DFT results

Ni4Ta2O9 [P-3c1, #165] by HSE => ΔEf -2.17 eV/atom
(110)-oriented AgBiCu15Ga8Al7Te32 surface [P-4, #81] by r²SCAN => surface energy γ 0.33 J m-2